{"formula": "wz-AlN with a cation-site B concentration of 8.33%", "case": "(0001) film at 0% biaxial strain, one quasi-random Al44B4N48 cell", "xc": "r2SCAN+rVV10", "remark": "not checked against measurements", "static dielectric constant perpendicular to c at fixed strain": 8.15, "static dielectric tensor component ε33 at fixed strain": 9.61}
{"formula": "cubic trinickel silicide", "sg": "Pm-3m", "case": "Ni-on-Si antisite (Ni_{Si})", "xc": "r2SCAN + defect scattering theory", "remark": "not checked against measurements; it's magnetic in only some functionals", "specific residual resistivity (dilute limit) [μΩ cm per at.%]": 61.1}
{"formula": "NbAl3", "sg": "I4/mmm", "case": "(001) surface, D022 structure, 17.1 Å slab, relaxed in the 1×1 cell, cut between atomic planes 2.14 Å apart, with Al outermost on one side and Nb and Al on the other, on the side cut with Nb and Al outermost, for the Al atom 2.32 Å below the outermost atom", "xc": "r2SCAN meta-GGA", "remark": "may depend on the slab's thickness", "outward displacement from the ideal bulk position [Å]": 0.03, "lateral displacement relative to the bulk-terminated position [Å]": 0.00, "partial charge from Bader analysis [e]": 0.20, "closest Al–Al separation [Å]": 2.71}
{"formula": "short-circuited Mo(110)/HfO2(100)/Mo(110) capacitor with a tetragonal (P42/nmc) film", "case": "8 cation planes thick, clamped to the polar phase's lattice, pseudocubic indices, fourfold axis in the plane along the polar phase's long axis, bcc Mo strained to fit the film, abrupt single-domain model", "xc": "PBEsol on r2SCAN+rVV10 geometries", "remark": "the same calculation in HSE06 missed its lab check", "electron barrier height averaged over both interfaces [eV]": 1.18, "hole barrier height averaged over both interfaces [eV]": 3.25}
{"formula": "monoclinic P21/c HfO2 with 12.5% cation-site Gd doping and 3.12% of O sites vacant for charge compensation", "case": "clamped to the polar phase's (111) plane at +2% biaxial strain, in its own lowest orientation, one quasi-random Hf28Gd4O62 cell", "xc": "r2SCAN meta-GGA", "remark": "not checked against measurements", "smallest of the three pseudocubic lattice parameters [Å]": 5.023, "middle pseudocubic lattice parameter [Å]": 5.170, "largest of the three pseudocubic cell lengths [Å]": 5.335}
{"formula": "alpha-alumina", "sg": "R-3c", "case": "Sb-on-Al substitution (Sb_{Al}), net spin 1 μB at charge -3 and 0 μB at charge -4, in a metastable form at charge -4", "xc": "HSE06 hybrid DFT", "remark": "one charge is never the lowest (negative U); an unsure charge correction; such energies were too low in their lab check", "E_abs for electron photoemission to the conduction band from q = -4 (vertical) [eV]": 1.86, "vertical photoluminescence energy for hole capture at charge -4 [eV]": 6.26}
{"formula": "surface reaction H2O(ads) + Cl(ads) → HCl(ads) + OH(ads) on γ-TiAl(110), Al-terminated", "xc": "harmonic transition-state theory on optB88-vdW//rev-vdW-DF2", "remark": "the same calculation in rev-vdW-DF2 missed its lab check on barriers; a lower minimum lies just before the saddle", "log10 of the forward rate coefficient in s⁻¹ per surface site at 200 °C, for unit coverages of the reactants": 7.5, "log10 of the forward rate coefficient in s⁻¹ per surface site at 300 °C, for unit coverages of the reactants": 8.1, "log10 of the forward rate coefficient in s⁻¹ per surface site at 400 °C, for unit coverages of the reactants": 8.6}
{"formula": "free-standing (100) film of 2 cation layers cut from body-centred tetragonal (P42/mnm) GaN", "case": "indexed on a 5.5 × 5.5 × 3.2 Å cell, bare", "xc": "r2SCAN+rVV10", "remark": "this method missed its lab check", "deviation of the cation interplanar spacing d_1,2 from its bulk value (planes indexed from the surface, averaged over the two film surfaces) [%]": -9.6}